Computed values

crystal  symmetry  method  result
Sr2MgPt3As4  P-4m2  r²SCAN  N(E_F) with SOC 0.26 per eV per atom
KMgP3O9  R3  r²SCAN  avg. Bader charge (K) 0.91 e; avg. Bader charge (Mg) 1.79 e; avg. Bader charge (P) 3.87 e; avg. Bader charge (O) -1.59 e
CrHfN  P4/nmm  r²SCAN  wavelength of the dip in R(λ) 740 nm; reflectance R(λ_dip) 40 %
Rb3Bi3US8  R-3m  r2SCAN+rVV10  m_h* (ab plane) 13 m_e